Calculated properties

According to HSE06, ScVPt₂Sn₂ (011) (Pmn2₁) (terminated by ScPt₀.₅ (out of ScPtSn) over Sn, from the bulk band edges) has a VBM depth below vacuum of 3.13 eV.
According to r2SCAN, cubic perovskite CsCdF₃ (210) (Pm3̄m) (terminated by F (out of CsF) over CdF (out of CdF₂) and CsF, from the bulk band edges) has a VBM depth below vacuum of 7.82 eV.
According to HSE06, BeGeAsP (001) (Cc) (terminated by half a plane of AsP over BeGe, from the bulk band edges) has a VBM depth below vacuum of 5.67 eV.
According to r2SCAN+rVV10, the (110) surface of Al2SbAs (I-42d) (ending in Al over SbAs, from the bulk band edges) has a VBM depth below vacuum of 5.29 eV.